With PBE+D3(BJ), we obtain for AuHg₃ (space group P6₃/mmc) a lattice constant a of 5.914 Å, a c lattice constant of 5.695 Å, a density ρ of 15.38 g cm⁻³ and a mean NN distance of 2.943 Å. With DFT-PBE, we obtain for ordered InGa₀.₅Al₀.₅O₃ (space group P6̄m2) (-1.5% biaxial strain in the (0001) plane) a lattice constant a of 3.279 Å, a c lattice constant of 12.28 Å, a density ρ of 6.132 g cm⁻³, a mean NN distance of 1.980 Å, a shortest Ga–neighbor distance in the first coordination shell of 1.893 Å and a maximum first-shell bond length around gallium of 2.016 Å. As measured, unstrained SrZrO3 (cubic perovskite, Pm-3m) has a = 4.154 Å. As measured, unstrained SrZrO3 (cubic, Pm-3m) has a density of 5.48 g/cm³ (theoretical density). Calculations on cubic perovskite SrZrO₃ (+2% biaxial strain in the (111) plane) with DFT-PBE yield a lattice constant a of 4.200 Å, a density ρ of 5.089 g cm⁻³, a mean NN distance of 2.267 Å, a shortest Sr–neighbor distance in the first coordination shell of 2.935 Å, a maximum first-shell bond length around strontium of 3.004 Å and a strain along the (111) plane normal of -1.530 %. With DFT-PBEsol, we obtain for W8SiCN6 (space group Fmm2) (-3% uniaxial strain along [100]) a lattice constant a of 5.640 Å, a unit-cell edge length b of 5.863 Å, a c lattice constant of 20.60 Å, a density ρ of 15.55 g cm⁻³, a mean NN distance of 2.183 Å and a shortest C–neighbor distance in the first coordination shell of 2.249 Å. Experimentally, Si3N4 (Fd-3m) has a = 7.738 Å (spinel-type high-pressure modification) and a density of 3.93 g/cm³ (γ, structural data). With DFT-r2SCAN, we obtain for gamma-Si3N4 (space group Fd-3m) a lattice constant a of 7.731 Å, a density ρ of 4.033 g cm⁻³, a mean NN distance of 1.803 Å, a shortest Si–neighbor distance in the first coordination shell of 1.773 Å and a maximum first-shell bond length around silicon of 1.877 Å. With DFT-PBEsol, we obtain for ordered Hf₀.₅Zr₀.₅W₀.₅Mo₁.₅ (space group R3m) (-1.5% biaxial strain in the (0001) plane) a lattice constant a of 5.228 Å, a c lattice constant of 13.30 Å, a density ρ of 11.73 g cm⁻³, a mean NN distance of 2.777 Å, a shortest Hf–neighbor distance in the first coordination shell of 3.069 Å and a maximum first-shell bond length around hafnium of 3.319 Å. Calculations on ordered Ge₀.₈₁₂₅Si₀.₁₈₇₅ (space group Cm) (-0.5% uniaxial strain along [010]) with DFT-PBE yield a lattice constant a of 26.46 Å, a unit-cell edge length b of 4.021 Å, a c lattice constant of 6.991 Å, a density ρ of 4.609 g cm⁻³, a mean NN distance of 2.457 Å and a shortest Si–neighbor distance in the first coordination shell of 2.432 Å. Calculations on ordered Mg₀.₁₂₅Zn₀.₈₇₅O (space group C2/m) (-1% biaxial strain in the (001) plane) with DFT-PBEsol yield a lattice constant a of 9.902 Å, a unit-cell edge length b of 2.989 Å, a c lattice constant of 10.54 Å, a density ρ of 6.584 g cm⁻³, a mean NN distance of 2.111 Å and a shortest Mg–neighbor distance in the first coordination shell of 2.092 Å. With DFT-PBE, we obtain for AgCuIn2Se4 (space group C2) a lattice constant a of 8.503 Å, a unit-cell edge length b of 12.02 Å, a c lattice constant of 6.013 Å, a density ρ of 5.478 g cm⁻³ and a mean NN distance of 2.529 Å. With PBE+D3(BJ), we obtain for HfTiSe4 (space group C2/m) (-0.75% biaxial strain in the (001) plane) a lattice constant a of 13.36 Å, a unit-cell edge length b of 3.577 Å, a c lattice constant of 6.256 Å, a density ρ of 6.768 g cm⁻³, a mean NN distance of 2.581 Å and a shortest Hf–neighbor distance in the first coordination shell of 2.637 Å. Calculations on Ti₂CdPb (space group Pmmm) with DFT-PBE yield a lattice constant a of 3.084 Å, a unit-cell edge length b of 4.236 Å, a c lattice constant of 6.088 Å, a density ρ of 8.672 g cm⁻³, a mean NN distance of 2.975 Å and a shortest Pb–neighbor distance in the first coordination shell of 3.044 Å. With DFT-PBE, we obtain for TiPdAlAs (space group Pmn2₁) (-0.8% uniaxial strain along [010]) a lattice constant a of 3.599 Å, a unit-cell edge length b of 5.778 Å, a c lattice constant of 6.558 Å, a density ρ of 6.240 g cm⁻³, a mean NN distance of 2.549 Å and a shortest As–neighbor distance in the first coordination shell of 2.558 Å. With DFT (LDA), we obtain for NiCu (space group C2/m) (+2.4% uniaxial strain along [010]) a lattice constant a of 8.107 Å, a unit-cell edge length b of 2.513 Å, a c lattice constant of 4.210 Å, a density ρ of 9.647 g cm⁻³, a mean NN distance of 2.418 Å and a shortest Ni–neighbor distance in the first coordination shell of 2.405 Å. With DFT-PBE, we obtain for ordered In₀.₅Ga₀.₂₅Al₀.₂₅Sb (space group P3m1) (-1.2% biaxial strain in the (11-20) plane) a lattice constant a of 4.500 Å, a c lattice constant of 14.78 Å, a density ρ of 5.159 g cm⁻³, a mean NN distance of 2.738 Å, a shortest Al–neighbor distance in the first coordination shell of 2.686 Å and a maximum first-shell bond length around aluminum of 2.742 Å. Calculations on SnSi4 (space group R3m) (+1.2% biaxial strain in the (0001) plane) with DFT-PBEsol yield a lattice constant a of 4.040 Å, a c lattice constant of 48.88 Å, a density ρ of 3.332 g cm⁻³, a mean NN distance of 2.401 Å, a shortest Sn–neighbor distance in the first coordination shell of 2.526 Å and a maximum first-shell bond length around tin of 2.595 Å. With r²SCAN+D3(BJ), we obtain for NbMo₃S₈ (space group Pmm2) (+2.4% biaxial strain in the (010) plane) a lattice constant a of 3.292 Å, a unit-cell edge length b of 12.07 Å, a c lattice constant of 5.704 Å, a density ρ of 4.668 g cm⁻³, a mean NN distance of 2.427 Å and a shortest S–neighbor distance in the first coordination shell of 2.417 Å. Calculations on ordered SnS₁.₂₅Se₀.₇₅ (space group Cm) (at 1 GPa) with PBE+D3(BJ) yield a lattice constant a of 24.02 Å, a unit-cell edge length b of 3.718 Å, a c lattice constant of 6.425 Å, a density ρ of 5.231 g cm⁻³, a mean NN distance of 2.614 Å and a shortest Se–neighbor distance in the first coordination shell of 2.688 Å. Calculations on SnSi4C5 (space group R3m) with DFT-PBEsol yield a lattice constant a of 3.175 Å, a c lattice constant of 39.17 Å, a density ρ of 4.240 g cm⁻³, a mean NN distance of 1.901 Å, a shortest Sn–neighbor distance in the first coordination shell of 2.052 Å and a maximum first-shell bond length around tin of 2.192 Å. Calculations on TiTa (space group Cmmm) with DFT-PBEsol yield a lattice constant a of 3.229 Å, a unit-cell edge length b of 4.592 Å, a c lattice constant of 4.595 Å, a density ρ of 11.15 g cm⁻³, a mean NN distance of 2.807 Å and a shortest Ti–neighbor distance in the first coordination shell of 2.807 Å. Calculations on ordered Al₀.₇₅Ga₀.₂₅As (space group P4̄3m) (-0.75% biaxial strain in the (111) plane) with DFT-PBEsol yield a lattice constant a of 5.656 Å, a density ρ of 4.133 g cm⁻³, a mean NN distance of 2.447 Å, a shortest Ga–neighbor distance in the first coordination shell of 2.448 Å, a maximum first-shell bond length around gallium of 2.458 Å and a strain along the (111) plane normal of 0.400 %. With DFT-PBEsol, we obtain for a free-standing 2D crystal of GeTiO₃ a lattice constant a of 4.978 Å, a mean NN distance of 1.919 Å and a height difference Δz between the highest and lowest atoms of 4.063 Å. Calculations on Ga₂B₄N₅As (space group P3m1) (at 0.5 GPa) with PBE+D3(BJ) yield a lattice constant a of 2.582 Å, a c lattice constant of 22.15 Å, a density ρ of 4.256 g cm⁻³, a mean NN distance of 1.719 Å, a shortest B–neighbor distance in the first coordination shell of 1.490 Å and a maximum first-shell bond length around boron of 1.573 Å. Calculations on Ag2CuSn (space group P3m1) with DFT-r2SCAN yield a lattice constant a of 3.076 Å, a c lattice constant of 8.837 Å, a density ρ of 9.126 g cm⁻³, a mean NN distance of 2.738 Å, a shortest Ag–neighbor distance in the first coordination shell of 2.666 Å and a maximum first-shell bond length around silver of 3.076 Å. With DFT-PBE, we obtain for Be₃Fe₂₀C₆ (space group Fm3̄m) a lattice constant a of 10.34 Å. Calculations on TiMnCuP (space group I4₁/amd) with DFT-PBE yield a lattice constant a of 3.567 Å and a c lattice constant of 33.05 Å. With DFT-PBE, we obtain for HfZrTi2Si4 (space group Pm) (-1% biaxial strain in the (001) plane) a lattice constant a of 5.111 Å, a unit-cell edge length b of 3.681 Å, a c lattice constant of 6.843 Å, a density ρ of 6.163 g cm⁻³, a mean NN distance of 2.527 Å and a shortest Hf–neighbor distance in the first coordination shell of 2.646 Å. Calculations on CdInAlO4 (space group R3m) with DFT-PBEsol yield a lattice constant a of 3.317 Å, a c lattice constant of 26.93 Å, a density ρ of 6.178 g cm⁻³, a mean NN distance of 1.995 Å, a shortest In–neighbor distance in the first coordination shell of 2.172 Å and a maximum first-shell bond length around indium of 2.208 Å. With DFT-PBEsol, we obtain for L10 PtNi (space group P4/mmm) (at 8 GPa) a lattice constant a of 2.659 Å, a c lattice constant of 3.502 Å, a density ρ of 17.02 g cm⁻³, a mean NN distance of 2.569 Å, a shortest Ni–neighbor distance in the first coordination shell of 2.569 Å and a maximum first-shell bond length around nickel of 2.659 Å. Calculations on InGa₂N₃ (space group P6₃mc) with DFT-r2SCAN yield a lattice constant a of 3.303 Å, a c lattice constant of 16.25 Å, a density ρ of 6.410 g cm⁻³, a mean NN distance of 1.974 Å, a shortest Ga–neighbor distance in the first coordination shell of 1.926 Å and a maximum first-shell bond length around gallium of 2.002 Å. Calculations on V2H (space group C222) (-0.8% biaxial strain in the (100) plane) with DFT-r2SCAN yield a lattice constant a of 3.100 Å, a unit-cell edge length b of 4.317 Å, a c lattice constant of 4.322 Å, a density ρ of 5.909 g cm⁻³, a mean NN distance of 1.769 Å and a shortest V–neighbor distance in the first coordination shell of 1.769 Å. With DFT-r2SCAN, we obtain for Ba2SrTi3O9 (space group Amm2) (-1.5% uniaxial strain along [100]) a lattice constant a of 3.896 Å, a unit-cell edge length b of 17.02 Å, a c lattice constant of 5.701 Å, a density ρ of 5.710 g cm⁻³, a mean NN distance of 2.064 Å and a shortest Sr–neighbor distance in the first coordination shell of 2.690 Å. Calculations on CuAu-ordered Ga₀.₅Al₀.₅N with DFT-PBE yield a lattice constant a of 3.168 Å, a c lattice constant of 4.463 Å, a density ρ of 4.624 g cm⁻³ and a mean NN distance of 1.923 Å.